BiFe2SbO6 (Cmc21)
functional: r2SCAN meta-GGA
shear modulus μ: 41 GPa
Young modulus: 103 GPa

LaO6Sr2Ta (P21/c, #14)
functional: derived from the RPA on formation and cohesion (on r²SCAN's orbitals)
E_form(RPA) normalised by the number of O atoms: -5.56 eV